Relaxed structures from a DFT study of interstitial N at the perfect basal screw dislocation in GaN (P63mc)

They can include metastable forms and reference structures, such as a clean host or a free molecule. Learned potentials proposed many of the starting structures, and made any amorphous part.

The defect in the dipole's cell (Ga288N289, charge +3), relaxed in r2SCAN:
577
Lattice="16.6421 -15.5336 1.5917 16.5744 15.5336 -1.592 0 0 12.7345" pbc="T T T"
N 23.268 7.447 -0.663
Ga 10.366 8.083 -0.64
N 12.205 7.452 -0.482
Ga 21.427 8.1 -0.5
N 21.437 10.047 -0.487
Ga 12.216 10.658 -0.502
N 21.432 4.865 -0.382
Ga 12.219 5.501 -0.42
N 17.74 7.456 -0.401
Ga 15.9 8.09 -0.4
N 15.903 10.04 -0.408
Ga 17.742 10.679 -0.398
N 15.906 4.862 -0.31
Ga 17.739 5.508 -0.313
N 17.736 12.63 -0.327
Ga 15.901 13.262 -0.311
N 12.202 2.263 -0.181
Ga 21.38 2.916 -0.23
N 26.178 1.911 -0.096
N 17.725 2.27 -0.123
Ga 15.891 2.915 -0.139
N 15.926 -0.318 0.143
Ga 17.753 0.324 0.12
N 21.455 -0.318 0.211
Ga 12.236 0.318 0.188
N 3.864 2.274 0.202
Ga 29.748 2.927 0.191
N 17.766 -2.904 0.325
Ga 15.927 -2.268 0.303
Ga 23.267 0.33 0.286
N 12.242 -2.913 0.396
Ga 21.449 -2.275 0.417
N 10.426 -0.319 0.383
Ga 12.242 -4.859 0.497
Ga 10.41 -2.265 0.543
Ga 7.604 2.905 0.548
N 23.291 -2.902 0.621
N 7.614 4.854 0.602
N 10.402 -5.5 0.669
Ga 23.301 -4.865 0.65
Ga 26.044 5.469 0.669
N 25.791 2.506 0.849
N 27.01 -5.49 0.919
N 9.431 7.445 0.938
Ga 24.2 8.093 0.906
Ga 6.7 -4.844 0.951
N 6.691 -2.892 0.972
Ga 27.031 -2.308 1.037
N 24.187 4.877 1.05
Ga 9.442 5.491 0.957
N 26.997 -0.31 1.128
N 20.503 7.461 1.106
Ga 13.138 8.084 1.117
N 13.139 10.035 1.095
Ga 20.503 10.686 1.119
N 28.855 -2.918 1.181
Ga 4.854 -2.268 1.177
N 9.391 2.247 1.24
N 13.147 4.86 1.195
Ga 20.494 5.517 1.209
N 14.976 7.452 1.191
Ga 18.659 8.097 1.184
N 18.666 10.045 1.186
Ga 14.98 10.673 1.183
Ga 6.643 0.35 1.316
Ga 23.845 3.007 1.289
N 18.664 4.869 1.286
Ga 14.983 5.503 1.267
N 14.974 12.627 1.264
Ga 18.661 13.268 1.272
N 4.839 -0.318 1.387
N 32.534 -0.319 1.436
Ga 28.83 0.319 1.371
N 20.472 2.276 1.419
Ga 13.136 2.914 1.399
Ga 18.635 2.921 1.447
Ga 1.151 0.326 1.469
N 14.967 2.27 1.467
N 14.992 -13.265 1.72
Ga 18.685 -12.613 1.745
N 18.684 -0.317 1.736
Ga 14.997 0.322 1.717
N 13.172 -0.32 1.794
Ga 20.505 0.333 1.754
N 28.766 2.282 1.773
Ga 4.795 2.926 1.833
N 18.699 -10.663 1.907
Ga 15.027 -10.025 1.919
N 15.006 -2.905 1.911
Ga 18.685 -2.269 1.91
N 13.179 -10.669 1.997
Ga 20.536 -10.022 1.993
N 15.007 -8.079 1.994
Ga 18.694 -7.44 2.005
N 18.695 -5.489 1.998
Ga 15.01 -4.853 1.997
N 20.525 -2.904 2.007
Ga 13.168 -2.27 1.962
N 24.276 -0.285 2.021
Ga 9.439 0.318 1.967
N 6.594 2.245 2.018
N 20.533 -8.073 2.089
Ga 13.175 -7.431 2.063
N 13.17 -5.49 2.081
Ga 20.533 -4.859 2.067
N 9.462 -2.901 2.175
Ga 24.237 -2.259 2.216
Ga 6.663 5.488 2.184
N 9.463 -8.117 2.251
Ga 24.234 -7.454 2.291
N 24.241 -5.495 2.259
Ga 9.47 -4.849 2.271
Ga 27.11 3.082 2.318
N 27.009 4.955 2.264
N 7.636 -5.492 2.522
Ga 26.075 -4.865 2.501
N 23.264 7.474 2.53
Ga 10.367 8.081 2.543
N 26.064 -2.9 2.578
Ga 7.638 -2.252 2.553
N 10.389 4.85 2.588
Ga 23.242 5.551 2.666
N 12.206 7.45 2.7
Ga 21.417 8.11 2.685
N 21.434 10.054 2.696
Ga 12.214 10.664 2.68
N 3.923 -2.898 2.767
Ga 29.785 -2.273 2.801
N 7.685 -0.308 2.76
Ga 26.03 0.307 2.785
Ga 10.379 2.91 2.827
N 21.419 4.882 2.809
Ga 12.22 5.501 2.763
N 17.74 7.458 2.783
Ga 15.899 8.091 2.783
N 15.902 10.041 2.772
Ga 17.742 10.68 2.785
N 29.769 -0.312 2.944
N 23.121 2.259 2.908
N 15.904 4.863 2.873
Ga 17.737 5.51 2.871
N 17.738 12.631 2.855
Ga 15.902 13.262 2.872
N 2.078 -0.315 3.036
Ga 3.903 0.338 3.025
Ga 31.611 0.315 3.041
N 12.202 2.263 3.001
Ga 15.888 2.916 3.045
Ga 21.316 2.94 3.017
N 17.721 2.273 3.062
N 17.759 -13.261 3.313
Ga 15.937 -12.616 3.319
N 15.924 -0.317 3.326
Ga 17.751 0.326 3.303
N 21.433 -0.323 3.398
Ga 12.236 0.318 3.371
N 3.865 2.274 3.384
Ga 29.786 2.922 3.386
N 15.939 -10.669 3.498
Ga 17.779 -10.024 3.505
N 17.764 -2.904 3.508
Ga 15.926 -2.267 3.487
Ga 23.231 0.33 3.492
N 21.465 -10.658 3.585
Ga 12.291 -9.98 3.617
N 17.77 -8.075 3.59
Ga 15.933 -7.438 3.586
N 15.931 -5.49 3.59
Ga 17.77 -4.855 3.582
N 12.243 -2.913 3.58
Ga 21.448 -2.278 3.6
N 10.426 -0.319 3.566
N 25.977 2.251 3.623
N 12.246 -8.054 3.668
Ga 21.463 -7.444 3.694
N 21.467 -5.489 3.674
Ga 12.242 -4.86 3.681
Ga 10.41 -2.264 3.726
Ga 7.604 2.903 3.731
Ga 10.396 -7.443 3.83
N 10.401 -5.496 3.849
Ga 23.303 -4.853 3.827
N 23.294 -2.89 3.794
N 7.614 4.851 3.784
N 23.302 -8.091 3.86
Ga 26.027 5.557 3.895
N 27.013 -5.497 4.101
Ga 6.697 -4.839 4.133
Ga 9.442 5.488 4.14
N 9.43 7.441 4.12
Ga 24.192 8.122 4.102
N 6.691 -2.887 4.154
Ga 27.025 -2.281 4.21
N 24.214 4.874 4.219
N 27.034 -0.328 4.333
Ga 24.188 2.93 4.336
N 20.499 7.468 4.293
Ga 13.138 8.084 4.299
N 13.141 10.033 4.275
Ga 20.503 10.687 4.305
N 28.855 -2.917 4.361
Ga 4.853 -2.267 4.36
N 9.392 2.246 4.423
N 13.147 4.858 4.379
Ga 20.485 5.528 4.404
N 14.977 7.452 4.375
Ga 18.657 8.1 4.369
N 18.665 10.047 4.369
Ga 14.981 10.671 4.365
N 14.979 12.622 4.447
Ga 6.644 0.35 4.5
N 18.658 4.871 4.472
Ga 14.982 5.503 4.451
Ga 18.663 13.267 4.455
N 4.839 -0.317 4.57
N 32.537 -0.319 4.615
Ga 28.85 0.316 4.561
N 20.436 2.27 4.625
Ga 13.135 2.914 4.583
Ga 18.616 2.924 4.645
Ga 1.154 0.325 4.651
N 14.966 2.27 4.652
N 15.01 -13.268 4.895
Ga 18.686 -12.612 4.926
N 18.674 -0.32 4.923
Ga 14.996 0.322 4.901
Ga 20.491 0.329 4.945
N 28.807 2.269 4.945
N 13.171 -0.319 4.977
Ga 4.797 2.926 5.014
N 18.7 -10.662 5.09
Ga 15.031 -10.021 5.107
N 15.005 -2.905 5.094
Ga 13.168 -2.269 5.145
Ga 18.683 -2.271 5.094
N 13.187 -10.668 5.178
Ga 20.537 -10.022 5.175
N 15.008 -8.076 5.179
Ga 18.694 -7.439 5.188
N 18.694 -5.489 5.182
Ga 15.01 -4.853 5.182
N 20.524 -2.905 5.191
N 24.284 -0.308 5.189
Ga 9.439 0.318 5.151
N 6.595 2.245 5.201
Ga 26.995 2.927 5.21
N 20.533 -8.073 5.27
Ga 13.175 -7.427 5.258
N 13.17 -5.486 5.269
Ga 20.533 -4.86 5.25
N 9.455 -8.052 5.45
N 24.241 -5.495 5.436
N 9.463 -2.898 5.358
Ga 24.241 -2.267 5.395
N 26.998 4.864 5.406
Ga 6.663 5.486 5.366
Ga 24.234 -7.453 5.471
Ga 9.471 -4.846 5.455
N 7.631 -5.471 5.709
Ga 26.078 -4.866 5.679
Ga 7.637 -2.252 5.737
N 23.265 7.456 5.71
Ga 10.368 8.074 5.723
N 26.067 -2.908 5.754
N 10.388 4.85 5.772
Ga 23.256 5.512 5.821
N 7.685 -0.307 5.944
Ga 26.049 0.305 5.937
Ga 12.22 5.498 5.947
N 12.208 7.447 5.883
Ga 21.425 8.105 5.872
N 21.435 10.052 5.881
Ga 12.215 10.658 5.861
N 3.925 -2.897 5.952
Ga 29.789 -2.28 5.979
N 23.189 2.247 5.996
Ga 10.378 2.909 6.012
N 21.426 4.877 5.987
N 17.739 7.458 5.968
Ga 15.9 8.09 5.967
N 15.904 10.039 5.956
Ga 17.743 10.679 5.969
N 17.742 12.629 6.039
N 29.79 -0.325 6.128
N 15.903 4.863 6.058
Ga 17.735 5.511 6.058
Ga 15.908 13.259 6.053
N 2.081 -0.316 6.217
Ga 3.905 0.339 6.208
Ga 31.621 0.316 6.224
N 12.202 2.263 6.186
Ga 15.883 2.916 6.233
Ga 21.383 2.93 6.161
N 17.712 2.271 6.255
N 17.765 -13.261 6.495
Ga 15.944 -12.617 6.504
N 15.92 -0.318 6.512
Ga 17.745 0.324 6.49
Ga 29.771 2.917 6.541
N 21.443 -0.324 6.576
Ga 12.236 0.318 6.555
Ga 23.245 0.34 6.643
N 3.869 2.274 6.567
N 15.944 -10.67 6.681
Ga 17.782 -10.024 6.689
N 17.763 -2.905 6.692
Ga 15.924 -2.268 6.672
N 25.98 2.236 6.728
N 21.465 -10.658 6.767
Ga 12.261 -10.017 6.799
N 17.771 -8.076 6.774
Ga 15.934 -7.438 6.77
N 15.931 -5.49 6.774
Ga 17.769 -4.856 6.766
N 12.244 -2.908 6.765
Ga 21.453 -2.279 6.78
N 10.426 -0.318 6.751
N 12.238 -8.074 6.852
Ga 21.463 -7.447 6.876
N 21.466 -5.493 6.856
Ga 12.244 -4.853 6.868
Ga 10.41 -2.264 6.911
Ga 7.603 2.904 6.915
N 23.302 -8.094 7.041
Ga 10.403 -7.424 7.024
N 10.404 -5.482 7.038
Ga 23.303 -4.86 7.005
N 23.294 -2.899 6.973
N 7.614 4.853 6.97
Ga 26.046 5.513 7.038
N 27.016 -5.507 7.279
Ga 6.696 -4.833 7.322
N 6.69 -2.883 7.341
Ga 9.442 5.488 7.325
N 9.432 7.441 7.305
Ga 24.198 8.102 7.278
Ga 27.027 -2.289 7.375
N 24.223 4.855 7.392
N 28.857 -2.924 7.543
Ga 4.852 -2.266 7.545
N 27.048 -0.336 7.5
Ga 24.204 2.91 7.458
N 20.501 7.462 7.476
Ga 13.139 8.079 7.481
N 13.144 10.028 7.457
Ga 14.985 10.667 7.548
Ga 20.504 10.685 7.489
N 9.391 2.247 7.608
N 13.146 4.859 7.564
Ga 14.982 5.502 7.637
Ga 20.495 5.518 7.58
N 14.978 7.45 7.559
Ga 18.66 8.097 7.553
N 18.666 10.045 7.555
N 14.988 12.618 7.629
Ga 18.661 13.267 7.641
Ga 28.864 0.303 7.733
Ga 6.643 0.351 7.685
N 18.664 4.868 7.655
N 4.837 -0.316 7.756
N 32.548 -0.323 7.796
Ga 1.161 0.325 7.833
N 14.963 2.27 7.839
N 20.467 2.269 7.785
Ga 13.134 2.914 7.769
Ga 18.638 2.92 7.819
N 15.014 -13.267 8.075
Ga 18.692 -12.612 8.107
N 18.679 -0.32 8.104
Ga 14.995 0.322 8.087
Ga 20.498 0.331 8.118
N 28.827 2.254 8.115
N 13.171 -0.319 8.163
Ga 4.795 2.926 8.201
Ga 27.013 2.918 8.248
N 18.702 -10.662 8.273
Ga 15.026 -10.025 8.287
N 15.005 -2.907 8.279
Ga 13.168 -2.268 8.331
Ga 18.684 -2.272 8.275
Ga 9.439 0.318 8.336
N 13.188 -10.674 8.357
Ga 20.538 -10.023 8.358
N 15.009 -8.078 8.362
Ga 13.173 -7.438 8.437
Ga 18.694 -7.441 8.372
N 18.694 -5.491 8.365
Ga 15.009 -4.856 8.366
Ga 20.532 -4.863 8.431
N 20.523 -2.909 8.369
N 24.292 -0.322 8.363
N 6.593 2.245 8.386
N 20.534 -8.075 8.454
N 13.17 -5.493 8.452
N 9.461 -2.897 8.544
N 9.463 -8.08 8.625
N 24.239 -5.507 8.616
Ga 9.469 -4.845 8.642
Ga 24.242 -2.28 8.568
N 27.007 4.845 8.575
Ga 6.663 5.487 8.552
Ga 24.233 -7.462 8.652
N 7.633 -5.483 8.89
Ga 26.075 -4.885 8.852
N 26.065 -2.932 8.917
Ga 7.637 -2.25 8.923
N 23.27 7.446 8.89
Ga 10.367 8.079 8.91
N 10.388 4.851 8.957
Ga 23.265 5.501 8.986
Ga 12.225 10.645 9.045
N 3.924 -2.899 9.137
N 7.684 -0.306 9.129
Ga 26.058 0.293 9.069
Ga 12.22 5.5 9.131
N 12.207 7.451 9.068
Ga 21.428 8.098 9.052
N 15.903 10.038 9.142
N 21.437 10.047 9.065
Ga 29.8 -2.291 9.154
N 23.2 2.235 9.174
Ga 10.377 2.91 9.196
N 15.906 4.862 9.242
N 21.433 4.871 9.169
Ga 17.74 5.508 9.239
N 17.74 7.455 9.152
Ga 15.901 8.089 9.152
Ga 17.742 10.679 9.154
N 17.738 12.629 9.225
Ga 15.903 13.259 9.241
N 29.807 -0.337 9.304
Ga 21.394 2.925 9.332
N 2.078 -0.316 9.407
Ga 3.903 0.339 9.395
Ga 31.635 0.31 9.403
N 12.201 2.263 9.371
N 17.724 2.27 9.431
Ga 15.891 2.915 9.414
N 17.776 -13.262 9.675
Ga 15.958 -12.617 9.674
N 15.925 -0.318 9.695
Ga 12.236 0.319 9.74
Ga 17.752 0.323 9.672
Ga 29.825 2.912 9.68
N 21.442 -0.332 9.754
Ga 23.24 0.328 9.799
N 26.002 2.238 9.836
N 3.865 2.275 9.754
N 15.944 -10.67 9.862
Ga 17.782 -10.024 9.872
Ga 17.77 -4.856 9.95
N 12.243 -2.913 9.948
N 17.766 -2.905 9.876
Ga 15.926 -2.269 9.855
N 10.425 -0.319 9.935
N 21.465 -10.658 9.953
Ga 12.266 -10.024 9.974
N 12.24 -8.081 10.035
N 17.772 -8.076 9.958
Ga 15.934 -7.44 9.953
N 15.931 -5.492 9.959
N 21.462 -5.497 10.04
Ga 21.447 -2.286 9.958
Ga 21.461 -7.451 10.061
Ga 12.243 -4.86 10.05
N 23.285 -2.92 10.14
Ga 10.41 -2.265 10.095
Ga 7.603 2.904 10.1
N 23.302 -8.091 10.229
Ga 10.403 -7.44 10.199
N 10.403 -5.494 10.22
Ga 23.299 -4.877 10.182
N 7.614 4.853 10.154
Ga 26.046 5.503 10.204
N 27.014 -5.495 10.469
Ga 6.698 -4.841 10.503
N 6.691 -2.889 10.524
Ga 27.048 -2.355 10.512
Ga 9.441 5.491 10.509
N 9.431 7.445 10.489
Ga 24.2 8.095 10.457
N 27.082 -0.399 10.605
Ga 24.218 2.917 10.614
N 24.227 4.853 10.575
N 13.142 10.03 10.649
N 28.875 -2.939 10.723
Ga 4.853 -2.268 10.729
N 13.147 4.86 10.747
N 14.977 7.451 10.743
N 20.503 7.458 10.659
Ga 13.139 8.08 10.669
Ga 18.661 8.096 10.736
N 18.667 10.044 10.738
Ga 14.982 10.669 10.734
Ga 20.505 10.683 10.671
N 9.391 2.247 10.792
N 18.668 4.866 10.838
Ga 14.983 5.502 10.819
Ga 20.497 5.514 10.758
N 14.976 12.622 10.816
Ga 18.661 13.266 10.825
N 4.838 -0.317 10.939
Ga 28.888 0.277 10.9
Ga 6.643 0.35 10.868
N 32.535 -0.321 10.992
Ga 1.153 0.325 11.023
N 14.967 2.269 11.02
N 20.474 2.261 10.959
Ga 13.136 2.915 10.952
Ga 18.641 2.918 10.999
N 15.047 -13.274 11.248
Ga 27.2 2.95 11.156
Ga 18.685 -12.614 11.297
N 13.172 -0.32 11.345
N 18.685 -0.32 11.288
Ga 14.997 0.322 11.269
Ga 20.507 0.322 11.303
N 28.917 2.228 11.263
Ga 4.795 2.926 11.385
N 13.189 -10.682 11.538
N 18.699 -10.664 11.459
Ga 15.03 -10.026 11.469
Ga 20.536 -10.024 11.544
N 15.008 -8.08 11.546
N 18.695 -5.489 11.55
Ga 15.008 -4.857 11.549
N 15.005 -2.908 11.462
Ga 13.168 -2.27 11.513
Ga 18.686 -2.272 11.46
N 24.242 -0.374 11.539
Ga 9.438 0.318 11.519
N 20.533 -8.075 11.64
Ga 13.172 -7.442 11.617
Ga 18.694 -7.44 11.557
N 13.169 -5.497 11.636
Ga 20.534 -4.861 11.618
N 20.529 -2.905 11.558
N 6.593 2.245 11.57
N 9.462 -2.902 11.727
Ga 24.198 -2.335 11.747
N 27.003 4.782 11.747
Ga 6.663 5.489 11.735
N 9.467 -8.095 11.808
Ga 24.235 -7.452 11.84
N 24.241 -5.488 11.807
Ga 9.47 -4.851 11.824
Ga 26.08 -4.866 12.047
N 7.635 -5.491 12.073
N 26.071 -2.88 12.109
Ga 7.637 -2.253 12.105
Ga 26.049 -0.095 12.149
N 10.388 4.851 12.14
Ga 23.258 5.507 12.165
N 3.924 -2.901 12.32
Ga 29.786 -2.287 12.349
N 7.684 -0.308 12.312
N 23.238 2.246 12.398
Ga 10.378 2.91 12.379
N 29.771 -0.327 12.51
N 2.078 -0.317 12.59
Ga 3.903 0.338 12.578
Ga 31.609 0.317 12.598
N 17.761 -13.262 12.868
Ga 15.936 -12.621 12.876
N 15.939 -10.673 13.049
N 21.465 -10.657 13.137
Ga 17.779 -10.026 13.057
N 17.771 -8.077 13.141
Ga 15.934 -7.439 13.136
N 15.932 -5.491 13.142
Ga 17.771 -4.855 13.133
Ga 12.271 -10.024 13.16
N 12.236 -8.088 13.219
Ga 21.462 -7.447 13.245
N 21.466 -5.493 13.226
N 23.303 -8.089 13.412
Ga 10.399 -7.445 13.384
